Compound & Space group & System & Functional & Remark & Nearest-neighbour Pt–Se distance, charge state +1 [Å] & Platinum displacement from the lattice site in the +1 charge state [Å] \\
\hline
zinc-blende ZnSe & F-43m & Pt on Zn's site & DFT-r2SCAN & this charge state isn't settled & 2.49 & 0.05 \\